Relaxed structures from a DFT study of the ligand transfer F* + B(OCH3)3 → OCH3* + BF(OCH3)2, which hands OCH3 to a top La atom (originally bonded to 9 F) on LaF3(0001)

They can include metastable forms and reference structures, such as a clean host or a free molecule. Learned potentials proposed many of the starting structures, and made any amorphous part.

A slab (BC3F81H9La27O3), relaxed in r2SCAN+rVV10 with the first 24 atoms held:
124
Lattice="12.3864 0 0 6.1932 10.727 0 0 0 27.5" pbc="T T F"
F 9.851 0.834 6.003
F 6.738 0.966 6.004
F 1.99 1.778 6.003
F 3.66 4.408 6.004
F 12.938 4.535 6
F 8.18 5.353 6.004
F 9.845 7.982 6
F 6.738 8.114 6.003
F 14.376 8.937 6
F 10.323 3.577 6.57
F 16.513 7.152 6.57
F 10.322 10.725 6.57
F 0 0 7.025
F 6.193 3.575 7.03
F 12.386 7.151 7.018
La 8.314 2.275 7.205
La 4.007 2.389 7.205
La 12.455 2.486 7.204
La 14.505 5.848 7.205
La 10.198 5.968 7.205
La 6.259 6.062 7.205
La 8.312 9.424 7.204
La 16.392 9.543 7.204
La 12.455 9.638 7.205
F 14.448 3.575 8.008
F 8.258 7.156 8.01
F 14.454 10.723 8.006
F 2.272 0.893 8.412
F 5.837 1.164 8.432
F 10.473 1.517 8.416
F 8.461 4.472 8.413
F 12.022 4.727 8.416
F 4.28 5.09 8.411
F 14.666 8.05 8.404
F 5.837 8.316 8.411
F 10.467 8.669 8.41
F 8.135 2.113 9.611
F 12.665 2.367 9.613
F 3.949 2.623 9.608
F 14.303 5.711 9.592
F 6.483 5.988 9.605
F 10.169 6.204 9.601
F 8.109 9.303 9.623
F 12.68 9.533 9.597
F 16.383 9.782 9.615
F 4.147 0.006 10.384
F 10.308 3.576 10.396
F 4.127 7.139 10.373
La 2.119 1.21 10.841
F 6.181 3.58 10.766
La 12.375 4.721 10.84
La 4.075 4.775 10.827
La 8.285 4.788 10.838
F 12.381 7.153 10.848
La 6.177 8.292 10.835
La 10.279 8.369 10.823
La 14.492 8.355 10.812
La 6.206 1.163 10.879
La 10.275 1.221 10.851
F 6.196 10.723 10.937
F 14.428 3.566 11.269
F 8.255 7.17 11.279
F 14.455 10.708 11.306
F 14.589 6.182 12.028
F 12.101 9.557 12.041
F 4.279 2.129 12.084
F 12.07 2.439 12.075
F 8.344 2.62 12.077
F 10.453 5.713 12.056
F 5.893 5.942 12.07
F 16.612 9.243 12.071
F 8.496 9.791 12.094
F 3.783 4.442 13.222
F 8.132 5.198 13.213
F 10.151 0.885 13.277
F 6.568 1.074 13.339
F 1.888 1.527 13.281
F 12.687 4.771 13.292
F 10.234 8.086 13.284
F 6.557 8.339 13.257
F 14.264 8.528 13.261
F 10.255 3.555 13.694
F 4.168 7.126 13.657
F 4.163 0.072 13.786
F 6.17 3.572 14.4
La 14.581 5.984 14.427
La 12.316 9.524 14.405
La 3.993 2.387 14.549
La 12.261 2.471 14.475
La 10.254 5.834 14.458
La 6.189 6.056 14.469
La 16.487 9.396 14.47
La 8.399 9.589 14.482
La 8.333 2.349 14.556
F 6.192 10.712 14.691
F 12.386 7.108 14.755
F 14.362 3.614 15.143
F 8.291 7.216 15.087
F 14.446 10.614 15.063
F 8.599 4.526 15.621
F 4.222 5.276 15.587
F 2.485 0.853 15.716
F 10.384 1.732 15.713
F 11.712 4.466 15.717
F 14.985 7.939 15.685
F 5.661 8.079 15.688
F 10.41 8.964 15.711
F 5.704 0.833 15.823
O 7.283 2.204 16.884
O 4.884 2.617 16.922
B 5.968 1.646 17.105
H 9.04 2.89 17.673
H 3.907 4.191 17.799
H 5.675 4.318 17.814
H 10.519 10.291 17.779
C 4.83 3.63 17.92
C 8.191 2.285 17.989
O 5.91 0.837 18.233
H 8.531 1.29 18.278
C 4.662 0.247 18.565
H 3.886 1.005 18.716
H 7.705 2.757 18.844
H 4.863 3.176 18.914
H 10.99 10.414 19.49

A slab (BC3F81H9La27O3), relaxed in r2SCAN+rVV10 with the first 24 atoms held:
124
Lattice="12.3864 0 0 6.1932 10.727 0 0 0 27.5" pbc="T T F"
F 9.851 0.834 6.003
F 6.738 0.966 6.004
F 1.99 1.778 6.003
F 3.66 4.408 6.004
F 12.938 4.535 6
F 8.18 5.353 6.004
F 9.845 7.982 6
F 6.738 8.114 6.003
F 14.376 8.937 6
F 10.323 3.577 6.57
F 16.513 7.152 6.57
F 10.322 10.725 6.57
F 0 0 7.025
F 6.193 3.575 7.03
F 12.386 7.151 7.018
La 8.314 2.275 7.205
La 4.007 2.389 7.205
La 12.455 2.486 7.204
La 14.505 5.848 7.205
La 10.198 5.968 7.205
La 6.259 6.062 7.205
La 8.312 9.424 7.204
La 16.392 9.543 7.204
La 12.455 9.638 7.205
F 14.446 3.573 8.008
F 8.257 7.155 8.009
F 14.456 10.725 8.012
F 2.275 0.9 8.417
F 5.837 1.162 8.409
F 10.473 1.517 8.414
F 8.462 4.477 8.407
F 12.026 4.726 8.403
F 4.28 5.088 8.426
F 14.662 8.057 8.41
F 5.831 8.309 8.412
F 10.467 8.677 8.416
F 8.129 2.131 9.608
F 12.665 2.365 9.616
F 3.967 2.626 9.611
F 14.301 5.706 9.593
F 6.484 5.982 9.605
F 10.181 6.211 9.59
F 8.094 9.309 9.614
F 12.674 9.544 9.598
F 16.402 9.783 9.623
F 4.136 0.007 10.385
F 10.315 3.585 10.364
F 4.122 7.135 10.374
La 6.192 1.157 10.835
La 10.287 1.236 10.843
F 6.2 3.583 10.804
La 12.375 4.728 10.813
La 8.294 4.805 10.824
F 12.39 7.156 10.846
La 6.175 8.291 10.84
La 10.285 8.373 10.841
La 14.493 8.37 10.821
La 2.117 1.215 10.853
La 4.094 4.776 10.87
F 12.383 0.001 10.969
F 14.431 3.578 11.3
F 8.253 7.176 11.265
F 14.471 10.722 11.27
F 10.438 5.731 12.025
F 14.607 6.196 12.03
F 4.27 2.167 12.076
F 12.083 2.464 12.073
F 8.417 2.649 12.076
F 5.896 5.977 12.076
F 16.605 9.197 12.095
F 12.11 9.547 12.052
F 8.48 9.775 12.076
F 6.651 1.079 13.195
F 8.152 5.228 13.214
F 10.174 0.879 13.274
F 1.861 1.454 13.291
F 3.826 4.495 13.306
F 12.623 4.856 13.258
F 10.19 8.087 13.295
F 6.554 8.359 13.291
F 14.266 8.537 13.286
F 4.158 0.08 13.7
F 10.272 3.558 13.668
F 4.173 7.078 13.772
F 6.196 3.609 14.373
La 10.281 5.837 14.432
La 14.47 6.028 14.396
La 8.33 2.345 14.487
La 12.257 2.467 14.473
La 6.271 6.071 14.524
La 16.503 9.368 14.491
La 8.407 9.619 14.476
La 12.32 9.663 14.453
La 4.051 2.353 14.559
F 12.376 0 14.764
F 12.349 7.18 14.774
F 14.335 3.631 15.037
F 8.336 7.224 15.124
F 14.504 10.657 15.078
F 5.862 1.063 15.59
F 8.646 4.452 15.593
F 2.544 0.87 15.737
F 10.341 1.805 15.706
F 11.774 4.505 15.69
F 14.958 7.941 15.709
F 5.679 8.092 15.733
F 10.409 9.095 15.72
F 4.061 5.306 15.765
O 4.436 3.34 16.865
O 6.057 5.144 16.928
B 4.671 4.769 17.078
H 4.473 1.489 17.745
H 7.766 5.932 17.705
H 14.547 6.04 17.67
H 14.669 4.27 17.89
C 4.795 2.504 17.967
C 6.709 5.886 17.964
H 6.294 6.893 18.038
H 5.879 2.511 18.112
O 4.046 5.351 18.178
C 15.025 5.241 18.253
H 4.304 2.857 18.876
H 6.591 5.379 18.922
H 14.721 5.363 19.293

A slab (BC3F81H9La27O3), relaxed in r2SCAN+rVV10 with the first 24 atoms held:
124
Lattice="12.3864 0 0 6.1932 10.727 0 0 0 27.5" pbc="T T F"
F 9.851 0.834 6.003
F 6.738 0.966 6.004
F 1.99 1.778 6.003
F 3.66 4.408 6.004
F 12.938 4.535 6
F 8.18 5.353 6.004
F 9.845 7.982 6
F 6.738 8.114 6.003
F 14.376 8.937 6
F 10.323 3.577 6.57
F 16.513 7.152 6.57
F 10.322 10.725 6.57
F 0 0 7.025
F 6.193 3.575 7.03
F 12.386 7.151 7.018
La 8.314 2.275 7.205
La 4.007 2.389 7.205
La 12.455 2.486 7.204
La 14.505 5.848 7.205
La 10.198 5.968 7.205
La 6.259 6.062 7.205
La 8.312 9.424 7.204
La 16.392 9.543 7.204
La 12.455 9.638 7.205
F 8.258 0.003 8.037
F 2.068 3.575 8.032
F 8.253 7.151 8.037
F 2.301 0.922 8.411
F 5.836 1.129 8.403
F 10.442 1.537 8.411
F 8.493 4.498 8.401
F 12.038 4.704 8.413
F 4.244 5.101 8.413
F 14.683 8.067 8.395
F 5.84 8.276 8.399
F 10.437 8.675 8.416
F 8.046 2.22 9.595
F 12.652 2.307 9.614
F 4.071 2.643 9.627
F 14.248 5.778 9.615
F 6.44 5.868 9.608
F 10.27 6.222 9.606
F 8.047 9.365 9.606
F 12.647 9.447 9.588
F 16.467 9.801 9.587
F 10.323 3.576 10.338
F 16.511 7.153 10.32
F 10.323 10.715 10.329
La 2.108 1.174 10.846
La 6.164 1.171 10.816
La 10.308 1.225 10.838
La 4.111 4.814 10.846
La 8.299 4.763 10.829
La 6.162 8.322 10.82
La 14.487 8.34 10.809
La 12.352 4.742 10.855
La 10.296 8.366 10.866
F 12.387 0.013 11.048
F 6.177 3.575 11.064
F 12.393 7.155 11.07
F 8.25 0.003 11.2
F 8.241 7.154 11.216
F 2.067 3.572 11.262
F 8.538 2.495 12.044
F 16.476 9.251 12.018
F 12.137 9.719 12.025
F 4.118 2.007 12.097
F 12.093 2.563 12.075
F 10.29 5.675 12.07
F 14.729 6.126 12.072
F 5.915 6.165 12.077
F 8.554 9.675 12.077
F 7.797 4.699 13.177
F 14.223 8.487 13.247
F 6.329 8.788 13.197
F 10.395 0.917 13.287
F 1.725 1.267 13.297
F 6.422 1.339 13.273
F 4.196 4.439 13.277
F 12.631 4.969 13.293
F 10.578 8.047 13.289
F 10.289 3.654 13.721
F 4.171 7.132 13.693
F 10.273 10.648 13.797
La 8.325 2.5 14.445
F 8.248 7.181 14.428
La 16.542 9.41 14.425
La 12.368 9.614 14.387
La 4.113 2.21 14.494
La 12.238 2.483 14.481
La 6.12 5.927 14.486
La 14.587 6.023 14.477
La 8.178 9.638 14.53
La 10.386 5.925 14.557
F 8.29 0.025 14.84
F 2.069 3.572 14.858
F 6.13 3.501 15.019
F 12.498 7.199 14.981
F 12.303 0.077 15.082
F 8.566 4.625 15.586
F 5.808 8.051 15.588
F 5.676 0.806 15.703
F 2.561 0.919 15.745
F 10.244 1.939 15.717
F 11.893 4.462 15.743
F 4.131 5.378 15.715
F 15.047 8.065 15.685
F 10.4 8.86 15.758
O 10.028 6.902 16.87
O 8.413 8.716 16.935
B 9.798 8.333 17.077
H 12.318 9.59 17.644
H 9.981 5.051 17.748
H 6.71 9.513 17.715
H 12.188 7.823 17.882
C 9.663 6.068 17.969
C 7.761 9.431 17.988
H 8.578 6.078 18.111
H 8.198 10.423 18.112
C 11.839 8.799 18.238
O 10.432 8.916 18.171
H 10.152 6.418 18.881
H 7.848 8.882 18.927
H 12.151 8.93 19.274

A slab (CF80H3La27O), relaxed in r2SCAN+rVV10 with the first 24 atoms held:
112
Lattice="12.3864 0 0 6.1932 10.727 0 0 0 27.5" pbc="T T F"
F 9.851 0.834 6.003
F 6.738 0.966 6.004
F 1.99 1.778 6.003
F 3.66 4.408 6.004
F 12.938 4.535 6
F 8.18 5.353 6.004
F 9.845 7.982 6
F 6.738 8.114 6.003
F 14.376 8.937 6
F 10.323 3.577 6.57
F 16.513 7.152 6.57
F 10.322 10.725 6.57
F 0 0 7.025
F 6.193 3.575 7.03
F 12.386 7.151 7.018
La 8.314 2.275 7.205
La 4.007 2.389 7.205
La 12.455 2.486 7.204
La 14.505 5.848 7.205
La 10.198 5.968 7.205
La 6.259 6.062 7.205
La 8.312 9.424 7.204
La 16.392 9.543 7.204
La 12.455 9.638 7.205
F 8.259 0.002 7.992
F 14.45 3.577 7.99
F 8.257 7.149 7.991
F 2.243 0.884 8.414
F 5.834 1.186 8.42
F 10.495 1.516 8.426
F 8.457 4.456 8.427
F 12.023 4.757 8.425
F 4.296 5.094 8.413
F 14.642 8.033 8.41
F 5.828 8.329 8.408
F 10.498 8.649 8.414
F 8.193 2.1 9.615
F 12.668 2.475 9.617
F 3.897 2.602 9.603
F 14.377 5.669 9.618
F 6.483 6.041 9.606
F 10.112 6.155 9.618
F 8.184 9.233 9.606
F 12.684 9.617 9.608
F 16.301 9.74 9.61
F 4.127 0.001 10.454
F 6.177 3.571 10.545
F 4.13 7.149 10.5
F 6.202 10.718 10.55
F 10.32 3.573 10.597
F 12.392 7.162 10.567
La 2.077 1.224 10.832
La 6.213 1.162 10.836
La 10.297 1.173 10.845
La 4.087 4.761 10.824
La 8.252 4.791 10.847
La 6.216 8.311 10.819
La 10.286 8.34 10.834
La 14.469 8.376 10.827
La 12.41 4.755 10.851
F 8.258 0.016 11.28
F 14.435 3.572 11.303
F 8.272 7.137 11.284
F 4.326 2.163 12.062
F 12.142 2.227 12.09
F 8.234 2.658 12.089
F 5.931 5.832 12.07
F 10.572 5.826 12.095
F 14.491 6.254 12.097
F 16.754 9.367 12.083
F 12.078 9.477 12.075
F 8.356 9.824 12.071
F 3.68 4.537 13.212
F 6.65 8.048 13.177
F 14.47 8.909 13.186
F 6.435 0.972 13.31
F 9.949 1.101 13.301
F 2.118 1.516 13.291
F 12.646 4.494 13.303
F 8.362 5.111 13.306
F 10.003 8.224 13.299
F 6.139 3.629 13.642
F 12.473 7.162 13.665
F 6.154 10.644 13.66
F 16.509 7.178 14.171
La 4.156 2.484 14.448
La 12.402 2.205 14.479
La 8.081 2.451 14.481
La 14.422 5.873 14.505
La 6.257 5.951 14.47
La 10.461 6.067 14.481
La 12.459 9.437 14.459
La 8.134 9.502 14.456
La 16.465 9.616 14.488
F 10.318 10.713 14.624
F 10.311 3.575 14.693
F 8.19 0.079 15.193
F 14.383 3.468 15.185
F 8.34 7.149 15.183
O 4.428 4.779 15.63
F 14.287 8.038 15.568
F 6.009 8.639 15.565
F 1.519 0.713 15.704
F 10.888 0.885 15.72
F 6.04 1.918 15.728
F 7.66 4.413 15.729
F 12.367 5.416 15.722
F 10.993 8.101 15.713
C 4.682 4.828 17.021
H 5.344 5.673 17.289
H 5.181 3.918 17.376
H 3.758 4.966 17.596

A slab (BC3F81H9La27O3), relaxed in r2SCAN+rVV10 with the first 24 atoms held:
124
Lattice="12.3864 0 0 6.1932 10.727 0 0 0 27.5" pbc="T T F"
F 9.851 0.834 6.003
F 6.738 0.966 6.004
F 1.99 1.778 6.003
F 3.66 4.408 6.004
F 12.938 4.535 6
F 8.18 5.353 6.004
F 9.845 7.982 6
F 6.738 8.114 6.003
F 14.376 8.937 6
F 10.323 3.577 6.57
F 16.513 7.152 6.57
F 10.322 10.725 6.57
F 0 0 7.025
F 6.193 3.575 7.03
F 12.386 7.151 7.018
La 8.314 2.275 7.205
La 4.007 2.389 7.205
La 12.455 2.486 7.204
La 14.505 5.848 7.205
La 10.198 5.968 7.205
La 6.259 6.062 7.205
La 8.312 9.424 7.204
La 16.392 9.543 7.204
La 12.455 9.638 7.205
F 14.448 3.574 8.006
F 8.257 7.156 8.009
F 14.455 10.723 8.005
F 2.271 0.892 8.413
F 5.837 1.166 8.432
F 10.474 1.518 8.417
F 8.46 4.471 8.412
F 12.022 4.729 8.416
F 4.281 5.09 8.41
F 14.664 8.049 8.404
F 5.836 8.317 8.411
F 10.469 8.668 8.41
F 8.137 2.112 9.612
F 12.666 2.37 9.613
F 3.948 2.623 9.607
F 14.306 5.707 9.591
F 6.483 5.989 9.605
F 10.165 6.202 9.601
F 8.11 9.301 9.622
F 12.682 9.539 9.597
F 16.379 9.781 9.615
F 4.147 0.005 10.386
F 10.309 3.577 10.399
F 4.126 7.139 10.376
La 2.119 1.21 10.842
F 6.181 3.58 10.763
La 12.378 4.722 10.84
La 4.075 4.775 10.827
La 8.285 4.787 10.838
F 12.381 7.154 10.833
La 6.178 8.292 10.836
La 10.279 8.367 10.823
La 14.491 8.357 10.813
La 6.206 1.162 10.879
La 10.274 1.221 10.853
F 6.196 10.723 10.931
F 14.429 3.565 11.271
F 8.255 7.17 11.279
F 14.455 10.709 11.309
F 14.581 6.182 12.028
F 12.104 9.553 12.04
F 4.278 2.13 12.083
F 12.073 2.436 12.075
F 8.344 2.62 12.078
F 10.459 5.72 12.056
F 5.895 5.942 12.069
F 16.614 9.247 12.071
F 8.494 9.791 12.093
F 3.782 4.443 13.219
F 8.136 5.202 13.21
F 10.157 0.887 13.279
F 6.567 1.073 13.338
F 1.888 1.523 13.283
F 12.686 4.768 13.294
F 10.234 8.089 13.286
F 6.556 8.34 13.257
F 14.266 8.528 13.259
F 10.254 3.556 13.692
F 4.168 7.125 13.653
F 4.165 0.072 13.784
F 6.171 3.573 14.393
La 14.581 5.983 14.427
La 12.318 9.524 14.405
La 3.995 2.387 14.548
La 12.26 2.471 14.474
La 10.255 5.835 14.458
La 6.191 6.058 14.468
La 16.488 9.395 14.469
La 8.4 9.592 14.482
La 8.332 2.349 14.558
F 6.192 10.712 14.695
F 12.387 7.107 14.752
F 14.363 3.613 15.141
F 8.292 7.217 15.086
F 14.448 10.613 15.058
F 8.596 4.528 15.616
F 4.225 5.276 15.585
F 2.489 0.853 15.718
F 10.382 1.738 15.716
F 11.711 4.465 15.717
F 14.986 7.937 15.683
F 5.66 8.077 15.687
F 10.413 8.967 15.712
F 5.711 0.836 15.823
O 7.284 2.208 16.884
O 4.88 2.617 16.917
B 5.968 1.649 17.104
H 9.067 2.851 17.655
H 3.871 4.169 17.798
H 5.636 4.324 17.827
H 10.546 10.26 17.793
C 4.802 3.622 17.922
C 8.172 2.337 18.002
O 5.909 0.843 18.234
H 8.435 1.354 18.393
C 4.663 0.245 18.563
H 3.875 0.995 18.675
H 7.702 2.923 18.793
H 4.835 3.161 18.913
H 10.983 10.444 19.508
